DFT results

[DFT (LDA)] GeSi5 [Imm2], (100) surface, 5.8-Å-thick slab passivated with hydrogen: calculated minimum direct band gap = 1.372 eV
[DFT-r2SCAN] Zr2NbMoC4 [C2/m], (010) surface, 8.0 Å thick film: density of states within about 0.2 eV of the Fermi energy = 0.362 states/eV per atom
[DFT-r2SCAN] LuOF [R-3m]: cell volume per atom = 12.5 Å3/atom
[DFT-PBEsol] ZnCd3Te4 [P-43m]: maximum zone-centre phonon frequency ω_max of the modelled cell = 165.8 cm^-1, energy relative to the composition-weighted average of ZnTe and CdTe in their R3m forms = 6.653 meV/atom
[PBE+D3(BJ)] Mo2Se3Te [P3m1], In substituting for Mo (next to 3 Se and 3 Te), 1 in 8 (remark: doubtful): total spin magnetic moment of the cell = 0.352 μB, maximum site-projected spin moment = 0.069 μB
[DFT-PBEsol] L12 HfRh3, (111) surface, 6.7 Å thick film: electron work function = 4.79 eV
[DFT-r2SCAN] TiMoCN [P3m1], Si substituting for C (site 2 of 2), 1 in 8: density of states within about 0.4 eV of the Fermi energy = 0.473 states/eV per atom
[DFT-r2SCAN] TiTaSi2 [P-6m2]: density of states within about 0.4 eV of the Fermi energy = 0.460 states/eV per atom